Simulation summary

[r²SCAN+rVV10] SI2O6 (No. 15): density = 4.44 g/cm³, energy above competing phases = -23 meV/atom, cohesive energy = 3.28 eV/atom
[r²SCAN+U] NaTi2VO6 (C2/m): density = 3.83 g/cm³, energy above competing phases = 12 meV/atom
[DFT-PBEsol] Ga2BaGe4 (No. 12): density = 5.52 g/cm³, states at Fermi level = 0.29 per eV per atom
[DFT-r2SCAN] VNaO3 (No. 148): density = 3.58 g/cm³, cohesive energy = 5.31 eV/atom; vs experiment: VNaO3 (β, metamunirite, Pnma): density 2.877 g/cm³ (synthetic, specific gravity)
[r²SCAN+D4] PoO2 (No. 164): density = 8.37 g/cm³, energy above competing phases = 369 meV/atom; vs experiment: PoO2 (cubic, Fm-3m): density 8.9 g/cm³ (298 K)
[r²SCAN+D4] AgLuOSe (No. 129): density = 8.98 g/cm³, energy above competing phases = 60 meV/atom
[DFT-r2SCAN] MnOs2O6 (P321): density = 9.07 g/cm³, cohesive energy = 5.40 eV/atom, states at Fermi level = 0.02 per eV per atom
[r²SCAN+U] NiMnO3 (P-31c): density = 5.63 g/cm³, energy above competing phases = 37 meV/atom
[DFT-r2SCAN] SiO2N (No. 141): density = 1.99 g/cm³, energy above competing phases = 13 meV/atom, cohesive energy = 6.04 eV/atom
[DFT-r2SCAN] PdNiF4 (No. 14): density = 5.91 g/cm³, energy above competing phases = 25 meV/atom, cohesive energy = 3.85 eV/atom
[DFT-r2SCAN] Pd2B (No. 62): density = 9.81 g/cm³, energy above competing phases = 131 meV/atom, cohesive energy = 4.94 eV/atom, states at Fermi level = 0.28 per eV per atom; vs experiment: Pd2B (orthorhombic, Pnnm): density 9.93 g/cm³ (theoretical density)
[DFT-r2SCAN] CrKH3 (No. 194): density = 2.09 g/cm³, cohesive energy = 2.42 eV/atom